Computed values

dicesium hexachloroplutonate (P$\bar{3}$m1) | r²SCAN+rVV10 | net spin moment: 0.44 μ_B/atom
FeCoGaSi (F$\bar{4}$3m) | DFT-r2SCAN | CIE L*: 76 | color coordinate a*: 1 | CIE b*: 7 | CIELAB chroma C*: 7
K$_{2}$VBr$_{6}$ (C2/m) | r²SCAN+U+rVV10 | local magnetic moment on V: 1.09 μ_B
Sm$_{3}$NiGaS$_{7}$ (P6$_{3}$) | DFT-r2SCAN | mean Ni spin magnetic moment including the spin polarization it induces: 1.92 μ_B